When MoCl5 adsorbed on a full inhibitor layer of trimethoxy(propyl)silane (bound by Si(nPr)(OMe)3 + H* → SiC5H13O2* + CH4O; 2.0 per nm²) on amorphous TiO₂ with 4.1 OH/nm² (1.46 nm² cell) is calculated with r2SCAN+rVV10 (remark: one patch of a glass that a learned potential made), the d(Mo_mol···O_inh), shortest is 2.57 Å, the h(Mo) of the precursor above the uppermost heavy atom of the unperturbed layer is -1.1 Å and the Bader net charge of the adsorbate is -0.05 e.
We ran r2SCAN+rVV10 on MoO2Cl2 adsorbed on a full inhibitor layer of methanesulfonic acid (bound by MeSO3H + OH* → CH3SO3* + H2O; 3.6 per nm²), less one molecule per cell, on amorphous Al₂O₃ with 7.2 OH/nm² (1.11 nm² cell) (remark: one patch of a glass that a learned potential made; the slab has a lower form) and found that its d(Mo_mol···O_inh), shortest is 2.16 Å, its d(O_ads–Al_surf), shortest is 1.96 Å, its h(Mo) of the precursor above the uppermost heavy atom of the unperturbed layer is -1.4 Å and its Bader net charge of the adsorbate is -0.17 e.
When tetrakis(dimethylamido)molybdenum adsorbed on a full inhibitor layer of acetylacetone (enol) (bound by Hacac + NH2* → C5H7O2* + NH3; 3.4 per nm²), less one molecule per cell, on amorphous Si3N4 with 4.3 NH2 and 4.3 NH per nm² (1.16 nm² cell) is calculated with r2SCAN+rVV10 (remark: one patch of a glass that a learned potential made; the slab has a lower form), the d(Mo_mol···O_inh), shortest is 2.05 Å, the h(Mo) of the precursor above the uppermost heavy atom of the unperturbed layer is 2.5 Å and the Bader net charge of the adsorbate is 0.38 e.